DFT results

[r2SCAN] VWSi2 (Pm): largest atomic moment = 0.95 μB, magnetisation = 0.00 T, size of the spin polarisation at Fermi level = 0.00 %, lead of parallel spins over the best other order = -13 meV per magnetic atom
[r2SCAN] NiGa2ZrN4 (nickel gallium zirconium nitride) (Cm, No. 8) (remark: the magnetic order is undecided): largest atomic moment = 1.47 μB, magnetisation = 0.25 T, size of the spin polarisation at Fermi level = 100 %, lead of parallel spins over the best other order = 0.0 meV per magnetic atom
[r2SCAN] Sr3VSb3 (strontium vanadium antimonide) (C2/m, No. 12) (remark: the magnetic order is undecided): largest atomic moment = 2.24 μB, magnetisation = 0.00 T, size of the spin polarisation at Fermi level = 0.00 %, lead of parallel spins over the best other order = -2 meV per magnetic atom
[r2SCAN+rVV10] CoAlCrBSe6 (C2/m, No. 12): largest atomic moment = 2.86 μB, magnetisation = 0.00 T, size of the spin polarisation at Fermi level = 0.00 %, lead of parallel spins over the best other order = -6 meV per magnetic atom
[r2SCAN+U] ferrous titanate (FeTiO3) (Cc, No. 9): largest atomic moment = 3.40 μB, magnetisation = 0.00 T, lead of parallel spins over the best other order = -23 meV per magnetic atom [experiment: FeTiO3 (ilmenite, R-3): ordered moment = 4 μB (for Fe)]
[r2SCAN+U] SrNi2O4 (strontium nickel oxide) (P2_1/m, No. 11): largest atomic moment = 0.96 μB, magnetisation = 0.00 T, lead of parallel spins over the best other order = -71 meV per magnetic atom
[r2SCAN] Y2RuO6 (yttrium ruthenium oxide) (C2/c, No. 15): largest atomic moment = 0.85 μB, magnetisation = 0.00 T, lead of parallel spins over the best other order = -12 meV per magnetic atom
[r2SCAN] intermetallic Co3Ni (Fm-3m, No. 225): largest atomic moment = 2.10 μB, magnetisation = 1.71 T, size of the spin polarisation at Fermi level = 66 %, lead of parallel spins over the best other order = 161 meV per magnetic atom